crystal & space group & theory & remark & result \\
\hline
LiPr2NbO6 & No. 14 & DFT-HSE06 & 4f levels left out & calculated smallest direct gap 5.18 eV; calculated E_g (with SOC) 5.02 eV \\
Ge3F8 & No. 14 & DFT-HSE06 & - & calculated smallest direct gap 5.88 eV; calculated E_g (with SOC) 5.87 eV \\
SrV2O5 & No. 59 & DFT-HSE06 & - & calculated smallest direct gap 3.37 eV; ρ 4.15 g/cm3; E_compound − E_competing phases -14 meV/atom \\
half-Heusler LiMgSb & No. 216 & DFT-HSE06 & - & calculated smallest direct gap 2.47 eV; calculated E_g (with SOC) 1.45 eV; ρ 3.49 g/cm3; E_compound − E_competing phases -82 meV/atom \\